Computed values

crystal & symmetry & method & result & experimental value \\
\hline
Rb$_{4}$PdPtAs$_{2}$ & C2/m & r2SCAN+rVV10 & size of the spin moment per platinum atom with spin-orbit interaction included 0.20 Bohr magnetons; net spin magnetisation including spin-orbit coupling 0.96 μB per formula unit & - \\
HfRuGa$_{2}$ & P2$_{1}$/m & DFT-r2SCAN & Hf 5d projected DOS at the Fermi level (states/eV per Hf atom) 0.57; Ru 4d projected DOS at the Fermi level (states/eV per Ru atom) 0.80; Ga 4s projected DOS at the Fermi level (states/eV per Ga atom) 0.025; Ga 4p projected DOS at the Fermi level (states/eV per Ga atom) 0.20 & - \\
Ho$_{5}$Au$_{2}$Bi & I4/mcm & DFT-r2SCAN & ε″ (interband, 0.5 eV) 50; ε″ (interband, 0.75 eV) 42; ε″ (interband, 1 eV) 37; ε″ (interband, 1.25 eV) 28; ε″ (interband, 1.5 eV) 20; ε″ (interband, 2 eV) 13 & - \\
Nb$_{4}$H$_{3}$S$_{8}$ & P$\bar{6}$m2 & r2SCAN+rVV10 shifted to the HSE06 gap & n$_{o}$(589 nm) 3.45; n (E ∥ c, λ = 589 nm) 2.88 & - \\
Li$_{5}$TcO$_{5}$ & C2/m & DFT-r2SCAN & distance between the nearest lithium and oxygen atoms 1.93 Å; distance between the nearest technetium and oxygen atoms 1.94 Å & - \\
V$_{4}$WRu$_{5}$ & P4/mmm & DFT-r2SCAN & average interband ε₂ between 800 and 2500 nm 49 & - \\
La2Co5B4 & C2/m & DFT-r2SCAN & cell volume per atom 12.6 Å³/atom & - \\
PuIn3 & Pm-3m & DFT-r2SCAN & mass density 9.72 g/cm³ & density 9.9 g/cm³ (partially ordered AuCu3 type, X-ray) \\
Sc$_{4}$Ir$_{2}$PdGa & R$\bar{3}$m & DFT-r2SCAN & distance between the nearest scandium and palladium atoms 2.80 Å; distance between the nearest scandium and iridium atoms 2.81 Å; distance between the nearest scandium and gallium atoms 2.84 Å & - \\
Sc$_{2}$ZrGa$_{4}$ & Immm & DFT-r2SCAN & C11 97.5 GPa; C12 75.4 GPa; C13 68.5 GPa; C22 201 GPa; C23 42.3 GPa; C33 205 GPa & - \\
TiCoRhSn & F$\bar{4}$3m & DFT-r2SCAN & optical dielectric constant (real part, 633 nm) 25; dielectric loss factor ε″ at 633 nm wavelength 20 & - \\
Rb$_{3}$Au$_{7}$ & Cmmm & DFT-r2SCAN & ε″ (interband, 3 eV) 8.1; ε″ (interband, 5 eV) 4.1 & - \\
VFeB$_{4}$ & P6/mmm & DFT-r2SCAN & density of states at the Fermi energy 0.15 per eV per atom & - \\
Pd$_{6}$Cu$_{2}$Ga & Fmmm & DFT-r2SCAN & density of states at the Fermi energy 0.43 per eV per atom & - \\
Ag3Au8Al2 & P2/m & DFT-r2SCAN & E$_{form}$ -0.15 eV atom⁻¹ & - \\
BaNiSe2 & P4/nmm & r2SCAN + spin-orbit coupling & nickel orbital moment m$_{orb}$ for S ∥ c 0.064 Bohr magnetons; orbital magnetic moment of nickel with spins along [110] 0.056 Bohr magnetons & - \\
Ca$_{2}$Mg(BO$_{3}$)$_{2}$ & R$\bar{3}$m & DFT-r2SCAN & E$_{form}$ -3.00 eV atom⁻¹ & - \\
Co2CrGa & P4/mmm & DFT-r2SCAN & optical absorption per unit volume of a small spherical particle in water between 400 and 700 nm 8.7 μm²/μm³; optical absorption per unit volume of a small spherical particle in water between 700 and 1350 nm 4.4 μm²/μm³ & - \\
C$_{5}$H$_{6}$F$_{6}$O$_{2}$ & P1 & r2SCAN+rVV10 shifted to the HSE06 gap & long-wavelength refractive index 1.47; high-frequency relative permittivity 2.16; 589 nm refractive index 1.48; static electronic birefringence 0.038; Δn at 589 nm 0.039; constringence 99 & - \\
Cs8Sb2Po & Immm & r2SCAN+rVV10 & E$_{form}$ -0.73 eV atom⁻¹ & - \\
Zr$_{3}$PtAl$_{3}$ & Cmcm & DFT-r2SCAN & average Bader volume of Zr 17.0 Å3; average Bader volume of Pt 30.2 Å3; average Bader volume of Al 16.4 Å3 & - \\
FrAcS2 & R-3m & r2SCAN+rVV10 & splitting of the top two valence bands 0.00 eV & - \\
FeCo$_{4}$Ni$_{4}$ & I4/mmm & DFT-r2SCAN & modulus of elasticity in shear 83.4 GPa; modulus of elasticity in tension 222 GPa; transverse contraction ratio 0.33; mass density 9.05 g/cm³; bulk modulus 216 GPa; elastic anisotropy (universal index) 2.5 & - \\
C14H12CdN6O6 & P21/c & DFT-HSE06 & theoretical smallest direct gap 3.22 eV; theoretical E$_{gap}$ with SO coupling 3.22 eV & - \\